We ran r2SCAN+rVV10 on a surface Al atom (bonded to 3 N, and to Cl of the adsorbate; 1.5 Å below the adsorbate-free surface's top heavy atom) beside reacted BCl3 (split into BCl2F (with F from the slab, with no bond to the surface) and Cl (on Al)) on AlN(10-10), with one F on each top Al and one H on each top N (adsorption density 1.08 nm⁻²) (remark: other products may be lower) and found that its internuclear distance of the aluminum-nitrogen bond is 1.89 Å and its Al–Cl bond length to the adsorbate is 2.12 Å.